DFT results

r2SCAN predicts that Ti8O5N3F8 in #47 has a formation energy of -3.1 eV per atom.